Pd₅GaSi in P4/mmm was studied in r2SCAN meta-GGA, where its interband ε2 (0.5 eV) equals 17, its interband ε2 (0.75 eV) equals 22, its interband ε2 (1 eV) equals 31, its interband ε2 (1.25 eV) equals 32, its interband ε2 (1.5 eV) equals 25 and its interband ε2 (2 eV) equals 28.
Within r2SCAN+rVV10, Fr₃Sb in P6₃/mmc is found to have an interband ε2 (0.5 eV) of 1.3, an interband ε2 (0.75 eV) of 2.0, an interband ε2 (1 eV) of 5.0, an interband ε2 (1.25 eV) of 5.9, an interband ε2 (1.5 eV) of 3.9 and an interband ε2 (2 eV) of 5.3.
Heusler ScNi₂Ga was studied in r2SCAN meta-GGA, where its interband ε2 (3 eV) equals 9.0 and its interband ε2 (5 eV) equals 11.
Within r2SCAN meta-GGA, Sr₂Pd₃AlSi₄ in P4̄m2 is found to have an interband ε2 (0.5 eV) of 63, an interband ε2 (0.75 eV) of 42, an interband ε2 (1 eV) of 30, an interband ε2 (1.25 eV) of 25, an interband ε2 (1.5 eV) of 16 and an interband ε2 (2 eV) of 9.6.
Within r2SCAN meta-GGA, NdPdSb₂ in P4/nmm is found to have an interband ε2 (3 eV) of 12 and an interband ε2 (5 eV) of 7.7.
Sr₂Ir₄SnGe₃ in P4̄m2 was studied in r2SCAN meta-GGA, where its interband ε2 (3 eV) equals 8.3 and its interband ε2 (5 eV) equals 6.2.
HfNi₉Ge₂ in P4/mmm was studied in r2SCAN meta-GGA, where its interband ε2 (3 eV) equals 13 and its interband ε2 (5 eV) equals 9.6.
Within r2SCAN meta-GGA, Ca₂Ir₂GaAl in Ibam is found to have an interband ε2 (0.5 eV) of 44, an interband ε2 (0.75 eV) of 34, an interband ε2 (1 eV) of 43, an interband ε2 (1.25 eV) of 33, an interband ε2 (1.5 eV) of 24 and an interband ε2 (2 eV) of 17.
Within r2SCAN meta-GGA, BaPt4Si4 in I4/m is found to have an interband ε2 (3 eV) of 17 and an interband ε2 (5 eV) of 7.9.
Hf₂Fe₃Ir in R3̄m was studied in r2SCAN meta-GGA, where its interband ε2 (0.5 eV) equals 47, its interband ε2 (0.75 eV) equals 43, its interband ε2 (1 eV) equals 31, its interband ε2 (1.25 eV) equals 29, its interband ε2 (1.5 eV) equals 33 and its interband ε2 (2 eV) equals 30.
Within r2SCAN meta-GGA, CaIr₂In₃ in Cmcm is found to have an interband ε2 (3 eV) of 8.9 and an interband ε2 (5 eV) of 8.8.
Within r2SCAN meta-GGA, PtGe₂ (platinum digermanide) in Pnnm is found to have an interband ε2 (0.5 eV) of 32, an interband ε2 (0.75 eV) of 27, an interband ε2 (1 eV) of 28, an interband ε2 (1.25 eV) of 15, an interband ε2 (1.5 eV) of 11 and an interband ε2 (2 eV) of 12.
Ba2PtIn in Amm2 was studied in r2SCAN meta-GGA, where its interband ε2 (3 eV) equals 8.2 and its interband ε2 (5 eV) equals 3.0.
Within r2SCAN meta-GGA, Mn₂Ru in Fd3̄m is found to have an interband ε2 (0.5 eV) of 95, an interband ε2 (0.75 eV) of 56, an interband ε2 (1 eV) of 45, an interband ε2 (1.25 eV) of 40, an interband ε2 (1.5 eV) of 34 and an interband ε2 (2 eV) of 34.
Within r2SCAN meta-GGA, NbNi₃Ga₂ in P4/mmm is found to have an interband ε2 (3 eV) of 12 and an interband ε2 (5 eV) of 11.
Within r2SCAN meta-GGA, YPt2Cu2 in I4/mmm is found to have an interband ε2 (0.5 eV) of 47, an interband ε2 (0.75 eV) of 46, an interband ε2 (1 eV) of 25, an interband ε2 (1.25 eV) of 17, an interband ε2 (1.5 eV) of 18 and an interband ε2 (2 eV) of 19.